Task: estimate the r²SCAN-L result for ThSi2-type YSi₂ (I4₁/amd).
Answer: density of electronic states g(E) within roughly 0.2 eV on either side of the Fermi level 0.424 states/eV per atom

Task: estimate the DFT (r2SCAN) result for the (110) facet of Heusler GdAu₂In (4.9-Å-thick slab).
Answer: density of electronic states g(E) within roughly 0.2 eV on either side of the Fermi level 0.566 states/eV per atom and largest local spin magnetic moment μ_spin 6.837 μ_B

Q: What does DFT (PBEsol) give for ScInAl (P-6m2)?
A: The density of electronic states g(E) within roughly 0.2 eV on either side of the Fermi level is 0.418 states/eV per atom and the average Fermi velocity is 4.973 10⁵ m/s.

Q: What does DFT (r2SCAN) give for the (100) surface of Ta2PtPd4 (C2/m) (4.4 Å film) (remark: doubtful)?
A: The density of electronic states g(E) within roughly 0.2 eV on either side of the Fermi level is 0.554 states/eV per atom.

Q: What does HSEsol give for the (110) surface of Co2Ni3 (I4/mmm) (6.9 Å film) (remark: doubtful: the run may have ended in a false, metastable or unconverged electronic or spin state)?
A: The density of electronic states g(E) within roughly 0.2 eV on either side of the Fermi level is 0.151 states/eV per atom, the spin polarisation of the electronic states near the Fermi level is 10.90 % and the largest local spin magnetic moment μ_spin is 2.253 μ_B.

Task: estimate the DFT (r2SCAN) result for the (001) surface of MgScPt (Pnma) (4.1 Å film) (remark: doubtful).
Answer: density of electronic states g(E) within roughly 0.2 eV on either side of the Fermi level 0.533 states/eV per atom

Q: What does N12 give for the (100) facet of LaSb₂ (P4/nmm) (13.6-Å-thick slab)?
A: The density of electronic states g(E) within roughly 0.2 eV on either side of the Fermi level is 0.537 states/eV per atom.

Task: estimate the DFT (PBEsol) result for the (001) facet of Ba₂Cu₄Zn₅ (C2/m) (12.4-Å-thick slab).
Answer: density of electronic states g(E) within roughly 0.2 eV on either side of the Fermi level 0.483 states/eV per atom

Task: estimate the DFT (PBEsol) result for the (010) facet of BaRh₂In₅ (Immm) (7.8-Å-thick slab).
Answer: density of electronic states g(E) within roughly 0.2 eV on either side of the Fermi level 0.627 states/eV per atom

Task: estimate the hybrid DFT (HSE06) result for the (10-10) facet of ZrCu₂Ga (P6₃/mmc) (7.2-Å-thick slab).
Answer: density of electronic states g(E) within roughly 0.2 eV on either side of the Fermi level 0.389 states/eV per atom

Task: estimate the DFT (r2SCAN) result for the (001) facet of Nb₂Sn₃ (Cmce) (7.1-Å-thick slab).
Answer: density of electronic states g(E) within roughly 0.2 eV on either side of the Fermi level 0.609 states/eV per atom

Task: estimate the DFT (PBEsol) result for the (100) surface of Co3Ag2Cu2 (I4mm) (6.6 Å film).
Answer: density of electronic states g(E) within roughly 0.2 eV on either side of the Fermi level 0.936 states/eV per atom, spin polarisation of the electronic states near the Fermi level -66.45 % and largest local spin magnetic moment μ_spin 1.887 μ_B

Q: What does hybrid DFT (HSE06) give for the (010) facet of Y₂ZnSn (P2₁/m) (8.4-Å-thick slab)?
A: The density of electronic states g(E) within roughly 0.2 eV on either side of the Fermi level is 0.695 states/eV per atom.

Task: estimate the hybrid DFT (HSE06) result for the (110) facet of MnPd₃Ga₂ (P4/mmm) (6.6-Å-thick slab) (remark: doubtful).
Answer: density of electronic states g(E) within roughly 0.2 eV on either side of the Fermi level 0.305 states/eV per atom

Q: What does hybrid DFT (HSE06) give for CaZn₂GaAl (Imm2)?
A: The density of electronic states g(E) within roughly 0.2 eV on either side of the Fermi level is 0.308 states/eV per atom.

Q: What does DFT (PBEsol) give for the (010) facet of Hf₂Nb₂CN₂ (Imm2) (6.7-Å-thick slab)?
A: The density of electronic states g(E) within roughly 0.2 eV on either side of the Fermi level is 0.528 states/eV per atom.